DFT results

According to r2SCAN+rVV10 shifted to the HSE06 gap, C10H9NO5S in P-1 has an onset of direct absorption at 1 per μm of 4.73 eV, a computed onset above band gap of 0.01 eV, an onset of direct absorption at 10 per μm of 5.03 eV, a direct absorption at 589 nm of 0.00 per μm and an efficiency of an ideal solar cell 0.5 μm thick by direct absorption of 0.0 %.
According to r2SCAN shifted to the HSE06 gap, copper zirconium titanium oxide (CuZrTiO5) in P212121 has an onset of direct absorption at 1 per μm of 3.91 eV, a computed onset above band gap of 0.16 eV, an onset of direct absorption at 10 per μm of 3.95 eV, a direct absorption at 589 nm of 0.00 per μm and an efficiency of an ideal solar cell 0.5 μm thick by direct absorption of 0.1 %.